First-principles data

crystal	space group	system	theory	remark	result
monoclinic InGaZnO₄	P2/m	F_O-Li_Zn complex, Ga and Zn ordered in rows, charge +2, spin 1, on the O site with 3 In and 1 Zn at a mean 2.12 Å, about C1 symmetry, nucleus: Ga with 5 O at 1.87 to 2.11 Å, 1.91 Å from the atom with the most spin	HSE	the isotropic part lacks core polarization	isotropic hyperfine parameter a(⁶⁹Ga) -40.8 MHz; b(⁶⁹Ga) (axial hf term, A∥ = a + 2b) 0.52 MHz
Ta at the Ir/TiN coincidence phase boundary with (111) planes facing each other and Ti-terminated TiN	-	most stable site, one solute atom per 1.02 nm², matched at 16:13 surface cells, rotated by 13.9°, TiN strained by 0.8% and 0.8%	r²SCAN	an idealized interface, with no sites tried inside the TiN	distance from the Ta solute to the nearest Ir atom 2.70 Å; Bader partial charge of the Ta impurity atom 1.75 e; Hirshfeld magnetic moment of the Ta solute 0.00 μ_B; Ta solute Voronoi volume 14.4 Å³
hexafluoroacetylacetone (enol) adsorbed on bare rutile SnO2(110)	-	coverage 0.78 per nm², intact	r2SCAN+rVV10	at best metastable, as a reacted form is lower in r2SCAN+rVV10	surface distortion energy 1.15 eV; adsorbate deformation energy 2.90 eV; interaction energy between the distorted adsorbate and distorted surface -6.52 eV; nonlocal vdW term of the adsorption energy -0.72 eV
Cu(111) (clean surface)	-	ordered monolayer of the alkyne C14H26 (R-C≡CH → RCC* + ½ H2, R = dodecyl)	r2SCAN+rVV10 on rev-vdW-DF2 geometries	not checked against measurements; a small difference, which magnifies errors	differential reaction energy per molecule from 3.64 to 4.55 molecules/nm² (negative = favorable) -1.6 eV; differential reaction energy per molecule from 4.55 to 5.21 molecules/nm² (negative = favorable) -2.2 eV
dissociative electron attachment to gas-phase InCl₂(OH) producing InCl₂⁻ and OH	-	-	ωB97M-V//ωB97X-D3(BJ)	not checked against measurements	thermochemical threshold Eth(0 K) 0.17 eV
O at an interstitial site in amorphous In-Ga-Zn oxide (In:Ga:Zn = 2:1:3 at. ratio)	-	at a site where it rests at charge 0 as a peroxide ion, with O bonded to Zn at 2.14 Å, In at 2.27 Å, In at 2.34 Å, and O bonded to Zn at 2.06 Å, Zn at 2.07 Å, Ga at 2.23 Å	r²SCAN	a learned potential made the glass; not checked against measurements, and a related check on crystals missed; a single hole may be bound too weakly; one site in one model; includes a lasting rearrangement of the glass	transition level ε(1−/2−) measured down from the CBM 0.30 eV; transition level ε(1−/2−) measured from the VBM 0.82 eV
SiH₂OC(CH₃)(CHC(CH₃)(O))* on mixed Co/Si-terminated CoSi₂(110)	-	-	rev-vdW-DF2	-	net charge of the adsorbed species by Bader analysis -1.77 e; work-function difference between the surface with and without the adsorbate, one adsorbate per 1.21 nm² -0.74 eV; highest harmonic wavenumber of the adsorbate 3032 1/cm
m-phase HfO₂(001) on an amorphous SiO₂ layer	-	Hf atom (bonded to 6 O at 1.90 to 2.64 Å; 2.5 Å from the defect's centre; 0.8 Å into the monoclinic HfO2 from the interface) at an O vacancy (charge +1; spin moment 1 μB; 2.6 Å into the monoclinic HfO2 from the interface) in a stack	PBEsol ΔSCF on HSE06 geometries	atoms' shifts narrowly missed their lab check; one small model of the interface; the mean of any spin-split line; includes a move of the unpaired electrons, which photoemission may not show; the frozen core made Hf's shifts 21% too large in test molecules	shift in the hafnium 4f binding energy from its average in the interior of the monoclinic HfO₂ in the structure without the defect -0.08 eV
Mg-substituted wurtzite GaN, 6.25% on cation sites, with 2.08% of N sites vacant to compensate	-	stress-free, one quasi-random Ga45Mg3N47 cell, uniform polarization reversal through the layered hexagonal structure	DFT-LDA	-	ferroelectric polarization Ps along c, half of the total reversal 2P_s 132.2 μC cm⁻²
diamond cubic Si	-	point defect Mg_Si, charge +1, spin 3/2, about Td symmetry, nucleus: Si with 4 Si at 2.35 to 2.36 Å, 5.93 Å from the atom with the most spin, mean of 12 alike	HSE	the isotropic part lacks core polarization	A_iso(²⁹Si) -4.33 MHz; ²⁹Si dipolar hyperfine coupling T (A∥ = a_iso + 2T) -1.73 MHz
cubic Rh	Fm3̄m	freestanding 2.2 nm (111) film, 10 atomic layers	PBEsol + non-self-consistent spin-orbit coupling on rescaled r2SCAN geometries	functionals differ widely on its moments	DOS at EF 1.42 states/(eV atom)
polar o-phase Hf₀.₅Zr₀.₅O₂ (Pca2_1) doped with Sc on 6.25% of cation sites, with 1.56% of the O sites vacant for charge compensation and a further 3.12% vacant uncompensated	-	stress-free, one quasi-random Hf15Zr15Sc2O61 cell, uniform polarization reversal with oxygen crossing the cation planes, through Pbcm	r2SCAN+rVV10	-	volume per cation at the transition state 32.40 Å³; calculated band gap (at the transition state) 1.07 eV
non-crystalline HfO₂ with 6.7 surface OH groups per square nanometer	-	tetrakis(dimethylamido)hafnium adsorbed on a full inhibitor layer of butanethiol (bound by BuSH + OH* → C4H9S* + H2O; 3.3 per nm²), less one molecule per cell,, 1.19 nm² cell	ωB97M-V//r2SCAN+rVV10	not checked against measurements; one patch of a glass that a learned potential made	adsorption energy for molecular (undissociated) adsorption, negative if favorable -1.20 eV
a-Ta₂O₅	-	reaction Ta-O + H2 → Ta-H + H-O of one molecule with one Ta-O bond, at one 1.98 Å bond picked for a low transition state and for a low product, with the attacked Ta bonded to 5 O, and the leaving O to 2 Ta at an angle of 105° to the bond	r2SCAN+rVV10	this method missed its lab check on reaction energies; a learned potential made the glass; other bonds change too; the search is unsure in glasses with a metal; reducing the cations instead may be far more favourable; the attacked bond doesn't fully break	reaction free energy ΔG (T = 25 °C, p = 1 bar for each gas) 0.71 eV; reaction free energy ΔG (T = 400 °C, p = 1 bar for each gas) 1.20 eV; reaction free energy ΔG (T = 900 °C, p = 1 bar for each gas) 1.85 eV
gas-phase reaction [ZnCl(NEt2)]2 → 2 ZnCl(NEt2)	-	-	PBE0-D3(BJ)	not checked against measurements	heat of dissociation at 298 K 165.4 kJ mol⁻¹; entropy change of the reaction at 298 K and 1 bar 198 J/(mol K)
4H-SiC	-	point defect Zr_C, 4H polytype, quasi-cubic (k) C site, charge +2, Zr relaxed off the site, no free-carrier scattering, 1e20 defects/cm³, averaged over directions	r2SCAN + T-matrix and Boltzmann transport	this method missed its lab check on dopants that give free carriers; the defect's scattering is probably a little low	relative decrease in lattice thermal conductivity κL at 300 K 74 %; Δ(1/κ) at 300 K 6.6 m K/kW